DFT results

| formula | space group | system | functional | net magnetic moment μ [μ_B/atom] |
|---|---|---|---|---|
| Co$_{3}$NiAl$_{6}$ | #38 | - | hybrid DFT (HSE06) | 0.3 |
| Zr$_{3}$Fe$_{2}$Ni | #139 | - | hybrid DFT (HSE06) | 0.4 |
| CuCoBr$_{2}$I$_{2}$ | #1 | - | DFT (r2SCAN) | 0.0 |
| Ti$_{2}$FeIr | #123 | - | mBEEF | 0.2 |
| PdCoCu$_{4}$ | #47 | - | DFT (r2SCAN) | 0.3 |
| Co$_{5}$Ge$_{3}$ | #65 | - | DFT-PBEsol | 0.1 |
| YNiGe | #194 | keeping the LaNiGe lattice | PBEsol+SOC | 0.0 |
| CoNiCu$_{3}$ | #44 | - | SOGGA | 0.4 |